r2SCAN+rVV10 on rescaled rev-vdW-DF2 geometries gives As in place of one Ni atom 4.0 Å below the ferromagnetic Ni(111) surface (remark: the same calculation in rev-vdW-DF2 missed its lab check on pure metals) a substitution energy (As taken from gaseous AsH3 minus 3/2 H2, Ni returned to ferromagnetic solid Ni) of -1.08 eV.
ωB97M-V//r2SCAN+rVV10 with a CCSD(T) cluster correction predicts that the etch step (*N)2(*NH)SiF + H2O(g) → (*N)2SiF(OH)···*NH2 (H2O adding across the Si-N back bond (to *NH)) on β-Si₃N₄(0001) with 6.0 × 10^14 cm⁻² NH₂ and 6.0 × 10^14 cm⁻² NH (A = 1.50 nm² per surface cell) (remark: r2SCAN+rVV10 missed its lab check on barriers) has an activation barrier (from the adsorbed state) of 1.90 eV, a transition-state energy (relative to the separated reactants) of 1.49 eV and a reverse barrier of 0.81 eV.
PBE0-D3(BJ)//ωB97X-D3(BJ) predicts that the BCl₂⁺ + H + 2e⁻ channel in electron ionization of gaseous BHCl₂ (remark: not checked against measurements) has a thermochemical threshold energy at 0 K of 11.71 eV.
a collision-limit estimate on ωB97M-V//PBE0-D3(BJ) predicts that the gas-phase reaction SH → S + H (remark: not checked against measurements) has a log10 of an upper bound on the high-pressure rate constant in s⁻¹ (200 °C) of -24.5, a log10 of an upper bound on the high-pressure rate constant in s⁻¹ (300 °C) of -17.5 and a log10 of an upper bound on the high-pressure rate constant in s⁻¹ (400 °C) of -12.6.
rev-vdW-DF2 predicts that adsorbed cyclo-CH(O)CH₂CH₂CHCHCH₂CH₂CH on the (111) surface of copper has a shortest bond from adsorbate O to surface Cu of 1.98 Å, a shortest bond from adsorbate C to surface Cu of 2.06 Å, a O-C bond length within the adsorbate of 1.46 Å and a longest C-C bond length within the adsorbate of 1.55 Å.
r2SCAN+rVV10 predicts that one Kr atom in amorphous hydrogenated silicon carbonitride (a-SiCN:H) containing 21 at.% hydrogen (Si₄₆N₃₂C₂₆H₂₈ model) (TS at the diffusion bottleneck of one supercell, ring containing 11 Si, 5 C and 6 N, centred 1.73 Å from the nearest atom of the undistorted network, closest approach Kr···H 2.34 Å) (remark: the glass is a bond-switching model) has a Bader charge of Kr of 0.00 e, a largest displacement of an atom of the glass of 0.84 Å and a strain energy of the glass of 0.68 eV.
B2GP-PLYP-D3(BJ)//ωB97X-D3(BJ) gives the IrOBr₂⁺ + O + 2e⁻ channel in electron ionization of gaseous IrO₂Br₂ (remark: not checked against measurements; spin-contaminated) a thermochemical threshold energy at 0 K of 12.22 eV.
dielectric-dependent range-separated hybrid r2SCAN predicts that a vanadium substituent on the Mo sublattice of unsupported monolayer 2H-MoSe₂ has a most stable charge with Fermi level in mid gap of -1 e, a highest stable charge of 1 e and a lowest stable charge of -1 e.
r2SCAN+rVV10 gives a 6-atom Cu cluster on TiN(111), with a full layer of O in the places of the next N, and H on one O in three (energetically best mounded or standing shape) (remark: an idealized termination) a shortest Cu-Cu distance within the cluster of 2.31 Å, a shortest distance to a surface O atom of 1.87 Å, a net Bader charge on the cluster of 0.57 e, a net Hirshfeld spin moment on the cluster of 0.3 μB and an adhesion energy against the free cluster frozen in this shape (positive if bound) of 3.69 eV.
optB88-vdW//rev-vdW-DF2 gives the reaction CO* → C* + O* on Rh(211) (remark: not checked against measurements) a reaction energy (each species adsorbed separately) of 0.59 eV.
transition-state theory on r2SCAN+rVV10 gives the reaction Si-O + HF → Si-F + H-O of one molecule with one Si-O bond in amorphous SiOCN network in which 11% of the atoms are hydrogen (simulation cell Si₄₀O₄₀N₁₈C₁₀H₁₄) (at one 1.65 Å bond picked for a low transition state, with the attacked Si bonded to 1 O, 2 N and 1 C, and the leaving O to 2 Si at an angle of 121° to the bond) (remark: not checked against measurements; the glass is a bond-switching model; the highest of 2 saddles; no tunnelling or back reaction) a log10 of the prefactor in s⁻¹ (including the zero-point term, 25 °C) of 13.1, a log10 of the rate constant in s⁻¹ (once the molecule is beside the bond, 400 °C) of 6.9, a log10 of the rate per bond in s⁻¹ (in equilibrium with the gas at 1 bar, 400 °C) of 4.8, a log10 of the prefactor in s⁻¹ (including the zero-point term, 400 °C) of 12.3, a log10 of the rate constant in s⁻¹ (once the molecule is beside the bond, 900 °C) of 9.0 and a log10 of the rate per bond in s⁻¹ (in equilibrium with the gas at 1 bar, 900 °C) of 5.1.
PBEsol + Landauer transport predicts that the Σ57 (774)[1-10] symmetric tilt grain boundary in bcc Ta (remark: the same calculation in r2SCAN missed its lab check) has a specific resistance of 0.618 fΩ m², a mean electron reflection probability of 52.1 % and a Landauer conductance per area of 0.8431 ×10¹⁵ S/m².
ωB97M-V//ωB97X-D3(BJ) predicts that the gas-phase dissociation TeCl(NCO)⁺ → Te(NCO)⁺ + Cl (remark: not checked against measurements) has a dissociation energy at 0 K of 2.61 eV.
r2SCAN meta-GGA gives the perfect dislocation of pure screw character in ZnTe [F4̄3m] (Burgers vector 1/2⟨110⟩, line along ⟨110⟩, core structure: shuffle set, in the middle of a six-membered ring, dipole array with cores 21 Å apart) (remark: not checked against measurements) a shortest Zn-Te bond (at the core) of 2.57 Å and a longest Zn-Te bond (at the core) of 2.93 Å.
LDA on r2SCAN geometries gives shear displacement of 1/6[112̄] across the (111) slip plane in GaAs [F4̄3m] (glide set, p-type, free carriers 2×10²⁰ /cm³) (remark: not checked against measurements) a unstable stacking fault energy (relaxed only along the normal) of 1290 mJ/m² and a fault energy after the whole slip (relaxed only along the normal) of 50.3 mJ/m².
HSE06 on r2SCAN geometries predicts that monoclinic β-Ga₂O₃ (C2/m) with 4.17% of the Ga atoms replaced by Sb (1.6×10²¹ cm⁻³) (dopants: neutral and periodic, site neighbors: 6 O, lattice: undoped r2SCAN, site symmetry: m, SOC: off) (remark: not checked against measurements; another form is close in energy, and other methods may prefer it) has a computed mean energy of the Sb s level in the gap (above the valence band edge) of 2.72 eV, a computed bottom of the Sb s level in the gap (above the valence band edge) of 2.65 eV, a computed top of the Sb s level in the gap (above the valence band edge) of 2.80 eV, a filling of the Sb s level in the gap of 100 % and a share on Sb of the Sb s level in the gap of 36 %.
r2SCAN meta-GGA predicts that C bound to the N vacancy in ZrN [Fm3̄m] (C coordinated by 6 Zr) (remark: not checked against measurements) has a binding energy of interstitial C to the vacancy (positive if they attract, without zero-point energy) of 6.02 eV and a binding energy of interstitial C to the vacancy (positive if they attract, with zero-point energy) of 6.02 eV.
rev-vdW-DF2//r2SCAN+rVV10 predicts that the reaction Al* + 3 F* + 2 SiCl4(g) → Al vacancy + AlFCl2(g) + 2 SiFCl3(g) at a top Al atom (originally bonded to 2 O and 2 F) on amorphous Al2O3 with 7.2 F per nm² (1.11 nm² cell) (remark: r2SCAN+rVV10 missed its lab check on which materials etch; one patch of a glass that a learned potential made; the surface is metastable, as it has a lower form) has an overall reaction energy per atom removed of 2.28 eV.
B2GP-PLYP-D3(BJ)//ωB97X-D3(BJ) predicts that dissociative electron attachment to gas-phase TeOF₄ yielding F⁻ and TeOF₃ (remark: not checked against measurements) has a thermochemical threshold energy at 0 K of -0.19 eV.
rev-vdW-DF2 predicts that AbA/BaB/AcA/CbC/BcB-stacked 5-layer MoS₂ (bottom-up stacking notation, uppercase anions) (remark: not checked against measurements) has a computed band gap of 0.91 eV.
HISS + transition-state theory with a kT/h prefactor predicts that vacant O site near the boundary between non-crystalline HfO₂ and non-crystalline InGa₃Zn₂O₈ (5.8 Å into the amorphous HfO2 from interface 1, total charge +1, reaction: H in the O vacancy → the vacancy + H on a nearby anion) (remark: one path at one site in one model; may include a change elsewhere in the stack; not checked against measurements) has a log10 of the zero-point-corrected forward rate per second (at 125 °C) of -22.1 and a log10 of the zero-point-corrected forward rate per second (at 400 °C) of -7.5.
r2SCAN-D4//ωB97X-D3(BJ) gives the gas-phase dissociative ionization e⁻ + Ti(MeCp)Cl3 → TiCl3 + MeCp⁺ + 2 e⁻ (remark: not checked against measurements; a ground state's spin is unsure) a thermochemical threshold energy at 0 K of 11.05 eV.
rev-vdW-DF2 gives the reaction SiBr2CH3* → CH3* + SiBr2* on Si-terminated NbSi2(10-12) (remark: not checked against measurements) a reaction energy (each species adsorbed separately) of 0.01 eV.
ωB97M-V//ωB97X-D3(BJ) predicts that the addition reaction MoOF₄ + BH₃ → MoH(BH₂O)F₄ in the gas phase (remark: not checked against measurements) has a transition-state enthalpy at 298 K (relative to the separated reactants, singlet path, step 2 of 2) of 25.8 kJ/mol.